Simulation summary

| Crystal | Symmetry | Case | Theory | Remark | Result |
|---|---|---|---|---|---|
| Cd2OTe | #156 | at 4 GPa | MS2 | - | density of states within about 0.2 eV of the Fermi level 0.243 states/eV per atom |
| TiNiAl2 | Pmn21 | - | DFT-LDA | - | density of states within about 0.2 eV of the Fermi level 0.725 states/eV per atom |
| MgAl3 | #65 | - | DFT (PBEsol) | doubtful: the k-mesh, or the interpolation on it, may be too coarse | density of states within about 0.2 eV of the Fermi level 0.346 states/eV per atom; mean Fermi velocity 10.23 10⁵ m/s |
| TaMoS4 | #187 | +3% biaxial strain in the (0001) plane, other dimensions held | DFT-LDA | - | density of states within about 0.2 eV of the Fermi level 0.394 states/eV per atom |
| ordered In0.5GaAl0.5Se3 | #146 | -3% uniaxial strain along [0001] | optB88-vdW | doubtful: the k-mesh, or the interpolation on it, may be too coarse | density of states within about 0.2 eV of the Fermi level 0.023 states/eV per atom |
| ordered PtGe0.5Si0.5 | #11 | - | DFT-LDA | - | density of states within about 0.2 eV of the Fermi level 0.265 states/eV per atom |
| Ti2TaCu3 | #156 | - | DFT (PBE) | - | density of states within about 0.2 eV of the Fermi level 1.066 states/eV per atom |
| Au4CoIn2Sn | #25 | - | DFT (PBE) | - | density of states within about 0.2 eV of the Fermi level 0.843 states/eV per atom; spin polarisation near the Fermi level -62.48 %; largest spin moment on one atom 1.989 μB |
| tetragonal WSi2 | #139 | -0.75% uniaxial strain along [100] | WC | - | density of states within about 0.2 eV of the Fermi level 0.088 states/eV per atom; energy relative to the unstrained cell 0.949 meV/atom; uniaxial stress, positive in tension -2.945 GPa |
| ZrCd | #129 | - | DFT (PBEsol) | - | density of states within about 0.2 eV of the Fermi level 0.703 states/eV per atom; mean Fermi velocity 3.732 10⁵ m/s |
| ZrTi3N4 | R-3m | - | r2SCAN meta-GGA | - | density of states within about 0.2 eV of the Fermi level 0.382 states/eV per atom |
| Ta4Nb2N3 | #8 | +1% biaxial strain in the (001) plane | r2SCAN meta-GGA | - | density of states within about 0.2 eV of the Fermi level 0.347 states/eV per atom; energy relative to the unstrained cell 3.672 meV/atom; mean in-plane stress, positive in tension 4.683 GPa |
| CuGaO2 | #156 | at 2 GPa | r2SCAN+D4 | doubtful: the average over energy may be far from the value at the Fermi level itself, and can even change the other way | density of states within about 0.2 eV of the Fermi level 0.338 states/eV per atom |
| PtPd2NiSi4 | Pm | +0.75% uniaxial strain along [010] | DFT (PBEsol) | - | density of states within about 0.2 eV of the Fermi level 0.295 states/eV per atom |
| ZrOHCl | Pmm2 | -1.6% biaxial strain in the (001) plane | PW91 | - | density of states within about 0.2 eV of the Fermi level 0.623 states/eV per atom; mean Fermi velocity 2.152 10⁵ m/s |
| Fe3NiB4 | Pm | +1.6% biaxial strain in the (010) plane | optB88-vdW | - | density of states within about 0.2 eV of the Fermi level 0.580 states/eV per atom; spin polarisation near the Fermi level -57.77 %; largest spin moment on one atom 1.053 μB |